First-principles data

Mo diffusion along the Σ5 (001) twist grain boundary in fcc Rh was studied in RPBE (remark: the same calculation in r2SCAN missed its lab check), where its energy difference between substitutional Mo and the most stable state of Mo there equals 0.00 eV, its ΔE(Mo_Rh–V_Rh) vs. the lowest-energy Mo configuration there equals 1.22 eV and its E(Mo interstitial or interstitialcy) − E(most stable Mo state there) equals 1.59 eV.